We ran r2SCAN on HSE06 geometries on Al_{Hf}–V_{O} in ferroelectric orthorhombic HfO₂ (charge 0, spin 1/2, on the O site with 4 Hf at a mean 2.18 Å, about C1 symmetry, nucleus: Hf with 6 O at 2.03 to 2.25 Å, 3.42 Å from the atom with the most spin) (remark: the electron may be partly the host's own) and found that its ∫(ρ↑ − ρ↓) dV over the atom's Voronoi cell is 0.141 electrons.